Simulation summary

[HSE06] Ti2O3(SO4) (space group #33): volume = 16.1 Å³/atom
[r²SCAN+rVV10] BaBiAuO2 (space group Cmcm): volume = 22.0 Å³/atom
[r²SCAN+rVV10] K2Ag2HfS4 (space group #21): volume = 25.7 Å³/atom
[PBE] Sr3TcO6 (space group #14): volume = 14.9 Å³/atom
[PBE] Ca3Mg (space group #221): volume = 36.5 Å³/atom
[r²SCAN] Sr2Cu8Ga9 (space group #166): volume = 16.0 Å³/atom
[PBE] Fe6Co7 (space group R-3m): volume = 11.7 Å³/atom
[r²SCAN] LaMnGa3 (space group #119): volume = 20.0 Å³/atom